First-principles data

compound & space group & system & theory & remark & result \\
\hline
the gas-phase oxidative addition Ir(MeCp) + NH3 → IrH(MeCp)(NH2) & - & - & ωB97X-D3(BJ) & - & ΔS_rxn at 298 K and 1 bar -170.5 J/(mol K); zero-point energy difference (products minus reactants) 7.9 kJ mol⁻¹ \\
gaseous Ta(NEt)I3 & - & name: (ethylimido)triiodotantalum & ωB97M-V//ωB97X-D3(BJ) & - & ΔE_relax (cation, neutral geometry → cation geometry) -0.22 eV; energy change on structural relaxation of the anion after vertical electron attachment -0.37 eV \\
an isolated pair of neutral Ag and Sb atoms & - & lowest electronic state found, relative to the separate atoms & scalar-relativistic r²SCAN & not checked against measurements & V(r = 0.8 Å) 667.4 eV; V(r = 0.9 Å) 420.5 eV; V(r = 1 Å) 272.2 eV; V(r = 1.1 Å) 177.1 eV; V(r = 1.2 Å) 113.7 eV; V(r = 1.3 Å) 72.83 eV \\
polar orthorhombic (Pca21) ZrO2 with Be on 3.12% of the cation sites and compensating vacancies on 1.56% of the O sites & - & biaxially strained (-2%) (001) film, one Zr31BeO63 special quasi-random supercell, monodomain state, direction 1 the long axis and direction 3 the polar axis, with P measured from fluorite & r²SCAN+rVV10 & not checked against measurements; functionals disagree widely & piezoelectric coefficient e33 -1.95 C/m² \\
gaseous Ru(CO)3(PH3) & - & name: tricarbonyl(phosphine)ruthenium & ωB97M-V without VV10//ωB97X-D3(BJ) & - & μ_tot 3.86 D \\
cubic W & #229 & substitutional Si solute on the W site at a coherent (112) twin boundary & RPBE on r²SCAN geometries & not checked against measurements & E_seg at the site nearest the fault plane, negative for binding 0.016 eV; ΔE_seg (most favorable site near the fault, negative = segregation favored) -0.331 eV \\
tetragonal (P42/nmc) ZrO2 with Lu on 12.5% of the cation sites and Nb on 12.5% of the cation sites & - & stress-free, one quasi-random Zr24Lu4Nb4O64 cell & DFT-HSE06 & not checked against measurements & min(a_pc, b_pc, c_pc) 5.091 Å; intermediate-length cell edge in the pseudocubic setting 5.107 Å; longest edge of the pseudocubic cell 5.195 Å \\
Cl-terminated Si0.5Ge0.5(100)-(2×1) (one Cl per dimer atom) & - & Si2H6 adsorbed, simulation cell cross-section 1.22 nm² & transition-state theory on optB88-vdW//r²SCAN+rVV10 & not checked against measurements; a lower, reacted state exists; one random arrangement of the alloy & log10 k_des (k_des in s⁻¹) for desorption of the intact molecule at 150 °C 12.1; log10 k_des (k_des in s⁻¹) for desorption of the intact molecule at 250 °C 12.6; log10 k_des (k_des in s⁻¹) for desorption of the intact molecule at 350 °C 13.0; log10 k_des (k_des in s⁻¹) for desorption of the intact molecule at 450 °C 13.2 \\
4H-SiC & P63mc & F on C's site next to a vacancy of C, 4H polytype, charge 0, spin 1/2, on the quasi-cubic site of C and the quasi-cubic site of C, about C1 symmetry, nucleus: Si with 3 C at 1.88 to 1.96 Å and 1 Si at 2.43 Å, 2.96 Å from the atom with the most spin & r²SCAN on HSE06 geometries & - & site spin magnetisation (Voronoi-cell integration) 0.035 electrons \\
monoclinic HfO2 & - & substitutional F on the O site paired with the H interstitial, charge -2, at a 4-fold site of O, C1 symmetry, local vibrational mode: the highest of 3 & DFT-r2SCAN & - & H→D isotope shift of the defect's harmonic vibrational frequency -497.4 1/cm; ratio of harmonic wavenumbers before and after replacing the H atom in the defect with deuterium 1.406 \\
a-InGaZnO4 cooled at a rate of 3 × 10¹² K/s & - & nearest metal to an H on metal at an O vacancy holding two H (charge 0) & LAK ΔSCF on r²SCAN geometries & not checked against measurements; a learned potential made the glass & mean Zn 2p core-level binding-energy shift over 4 Zn sites (relative to the Zn mean in the defect-free film) 0.07 eV; ΔE_B(Zn 2p) relative to the Zn average in the defect-free film (minimum of 4 Zn sites) -0.07 eV; maximum ΔE_B(Zn 2p) over 4 Zn-occupied sites, referenced to the mean for Zn in the defect-free film 0.18 eV; intersite spread in the chemical shift of the Zn 2p photoelectron binding energy (1σ, restricted to the 4 sites where that atom is Zn) 0.11 eV \\
clean C54-TiSi2(001) & - & surface Ti atom (bonded to 7 Si, and to C and Co of the adsorbate; 0.1 Å below the adsorbate-free surface's top heavy atom) beside intact adsorbed CoCp(CO)2, 0.64 nm⁻² coverage & RPBE ΔSCF on r²SCAN+rVV10 geometries & its lab check passed, but had no case like this; the thin slab distorts; the surface is metastable, as it has a lower form; its calibration, in a metal, may not carry over; at best metastable, as a reacted form is lower; a bond of the surface opens & E_B(Ti 2p3/2) (E_F = 0, calibrated to one experimental line) 453.89 eV \\